DFT results

crystal & case & method & remark & NQCC C_Q for ¹⁷O [MHz] \\
\hline
amorphous InGaZnO_x (In/Ga/Zn molar ratio 4/1/1) & O atom (bonded to 2 In, 1 Ga and 1 Zn at 1.92 to 2.25 Å), quenched sample no. 7, free of defects & r2SCAN with semicore states & such values missed their lab check; a learned potential made the glass & -2.36 \\
amorphous InGaZnO_x (In/Ga/Zn molar ratio 2/1/1) & O atom (bonded to 1 In and 2 Ga at 1.85 to 2.20 Å), quenched sample no. 8, free of defects & r2SCAN with semicore states & such values missed their lab check; a learned potential made the glass & 5.76 \\
amorphous In-Ga-Zn oxide (In:Ga:Zn = 2:3:1) & O atom (bonded to 1 In and 2 Ga; 3.13 Å from the defect) at interstitial H (charge -1; as a hydroxyl; nearest metals In at 2.6 Å, Ga at 2.6 Å, In at 2.7 Å, Ga at 2.8 Å and In at 2.8 Å) & HSE06 on r2SCAN geometries & such values missed their lab check; a learned potential made the glass; metals trap two of the electrons, and in HSE06 such forms are almost never as stable as charge +1; includes a lasting rearrangement of the glass & 2.84 \\
amorphous In-Ga oxide (In:Ga = 2:1) & O atom (bonded to 4 In at 2.16 to 2.30 Å), defect-free, quenched sample 3 & r2SCAN with semicore states & such values missed their lab check; a learned potential made the glass & -1.95 \\